formula  symmetry  system  method  remark  energy difference ΔE with respect to the C2/m arrangement having 39% dissimilar-atom pairs [meV per atom]
Sn3S4Se2  C2/m, #12  ordered C2/m structure with 44% unlike-atom pairs  SevenNet-0 (machine-learned potential)  doubtful: it includes the strain energy of another functional's geometry  1.049